DFT results

crystal  space group  system  theory  result  measured
Th2SbO2  I4/mmm  -  r²SCAN  theoretical density 9.90 g/cc; signed distance to the hull of all other phases (positive above) 17 meV per atom; cohesive energy 6.96 eV per atom; electronic DOS g(EF) 0.07 per eV per atom  -
AcBO3  Pm-3m  -  r²SCAN  theoretical density 9.32 g/cc; signed distance to the hull of all other phases (positive above) 1110 meV per atom; cohesive energy 5.90 eV per atom  -
V7W3Si6  P-62m  -  DFT-LDA  theoretical density 8.69 g/cc; electronic DOS g(EF) 0.59 per eV per atom  -
Sr2HI2  R3m  -  rev-vdW-DF2  theoretical density 3.87 g/cc  -
NaAg2  Fd-3m  -  r²SCAN  theoretical density 6.39 g/cc; signed distance to the hull of all other phases (positive above) -44 meV per atom; cohesive energy 2.35 eV per atom; electronic DOS g(EF) 0.27 per eV per atom  -
Lu3InSe6  R-3  -  r2SCAN+rVV10  theoretical density 7.02 g/cc; signed distance to the hull of all other phases (positive above) 44 meV per atom; cohesive energy 4.96 eV per atom  -
TlBiCl6  C2  -  vdW-DF3-opt2  theoretical density 4.44 g/cc; signed distance to the hull of all other phases (positive above) 7 meV per atom  -
BaSrFe2O6  P4/mmm  -  r²SCAN  theoretical density 6.13 g/cc; signed distance to the hull of all other phases (positive above) 36 meV per atom; cohesive energy 5.26 eV per atom; electronic DOS g(EF) 0.13 per eV per atom  -
LaAl3Ge  P4/mmm  -  GGA-PBE  theoretical density 4.61 g/cc; cohesive energy 4.03 eV per atom; electronic DOS g(EF) 0.48 per eV per atom  -
V6C2N  P-31m  -  r²SCAN  theoretical density 5.98 g/cc; signed distance to the hull of all other phases (positive above) -2 meV per atom; cohesive energy 6.09 eV per atom; electronic DOS g(EF) 0.46 per eV per atom  -
Y3Pd2  R-3  -  r²SCAN  theoretical density 6.49 g/cc; signed distance to the hull of all other phases (positive above) 13 meV per atom; cohesive energy 4.84 eV per atom; electronic DOS g(EF) 1.03 per eV per atom  -
HfCd  P4/nmm  -  r²SCAN  theoretical density 11.38 g/cc; signed distance to the hull of all other phases (positive above) -25 meV per atom; electronic DOS g(EF) 0.47 per eV per atom  -
Ca2HfTiSb2  P-4m2  -  r²SCAN  theoretical density 5.99 g/cc; signed distance to the hull of all other phases (positive above) 75 meV per atom; cohesive energy 4.18 eV per atom; electronic DOS g(EF) 0.25 per eV per atom  -
LaZrGe  I4/mmm  -  r2SCAN+rVV10  theoretical density 6.51 g/cc; cohesive energy 5.51 eV per atom; electronic DOS g(EF) 0.612 per eV per atom  -
YAlF6  R-3m  -  r²SCAN  theoretical density 2.12 g/cc; signed distance to the hull of all other phases (positive above) 361 meV per atom; cohesive energy 5.44 eV per atom  -
ThGeTe  P4/nmm  -  r²SCAN  theoretical density 8.67 g/cc; cohesive energy 5.13 eV per atom; electronic DOS g(EF) 0.209 per eV per atom  ThGeTe (tetragonal): density 8.97 g/cm³ (powder, X-ray density)
Th3CN2  Immm  -  GGA-PBE  theoretical density 11.31 g/cc; cohesive energy 7.35 eV per atom; electronic DOS g(EF) 0.41 per eV per atom  -
YbPtAl  Pnma  -  r²SCAN  theoretical density 11.31 g/cc; signed distance to the hull of all other phases (positive above) -57 meV per atom; cohesive energy 4.93 eV per atom; electronic DOS g(EF) 0.93 per eV per atom  -
LaNb3Mo  P4/nmm  no spin  GGA-PBE  theoretical density 8.26 g/cc; cohesive energy 6.23 eV per atom; electronic DOS g(EF) 1.25 per eV per atom  -
Ba2AlTaO6 (barium aluminum tantalate)  Fm-3m  -  r²SCAN  theoretical density 7.58 g/cc; signed distance to the hull of all other phases (positive above) 0 meV per atom; cohesive energy 6.55 eV per atom  -
IrSi2  Cmce  -  r²SCAN  theoretical density 9.37 g/cc; signed distance to the hull of all other phases (positive above) 69 meV per atom; cohesive energy 6.00 eV per atom; electronic DOS g(EF) 0.15 per eV per atom  -
SrCuScTe3  Cmcm  -  r2SCAN+rVV10  theoretical density 5.83 g/cc; signed distance to the hull of all other phases (positive above) -7 meV per atom; cohesive energy 4.27 eV per atom  -
Li2MgO2  P-3m1  -  BEEF-vdW  theoretical density 2.63 g/cc  -
PbBiVO5  C2/m  -  r²SCAN  theoretical density 7.46 g/cc; signed distance to the hull of all other phases (positive above) 9 meV per atom; cohesive energy 4.93 eV per atom  -
ThTe2 (thorium ditelluride)  P63/m  -  r2SCAN+rVV10  theoretical density 8.00 g/cc; signed distance to the hull of all other phases (positive above) 35 meV per atom; cohesive energy 5.20 eV per atom  -
ThBrCl  P-3m1  -  r2SCAN+rVV10  theoretical density 6.63 g/cc; signed distance to the hull of all other phases (positive above) 46 meV per atom; cohesive energy 4.91 eV per atom  -
Ba2ZnBr2Cl4  P21  -  r2SCAN+rVV10  theoretical density 4.17 g/cc; signed distance to the hull of all other phases (positive above) 37 meV per atom; cohesive energy 3.92 eV per atom  -
Ba3ScTe5  P63/mcm  -  r2SCAN+rVV10  theoretical density 5.90 g/cc; signed distance to the hull of all other phases (positive above) -2 meV per atom; cohesive energy 4.43 eV per atom; electronic DOS g(EF) 0.15 per eV per atom  -
BiZnO2Cl  P4mm  -  r2SCAN+D4  theoretical density 6.42 g/cc; signed distance to the hull of all other phases (positive above) 40 meV per atom  -
Hf6CBr12  R-3  -  r2SCAN+rVV10  theoretical density 7.00 g/cc; signed distance to the hull of all other phases (positive above) 74 meV per atom; cohesive energy 4.87 eV per atom  -
Ba2ThZrO6  Fm-3m  -  r²SCAN  theoretical density 6.83 g/cc; signed distance to the hull of all other phases (positive above) 62 meV per atom; cohesive energy 6.82 eV per atom  -
Ca2Ni2Al  C2/c  -  r²SCAN  theoretical density 3.83 g/cc; cohesive energy 3.70 eV per atom; electronic DOS g(EF) 0.45 per eV per atom  -